DFT results

CaCoOS [P63mc] by r2SCAN => spin polarisation of the current along its most favourable direction 0.0 %, maximum altermagnetic spin splitting 0.00 eV, average altermagnetic (AM) splitting of opposite-spin bands 0.000 eV, energy by which the lowest altermagnetic ordering is favored over its best non-AM competitor -28.4 meV per magnetic atom
MoReB [P4/mbm] by PBE => cell volume per atom 11.9 Å³ per atom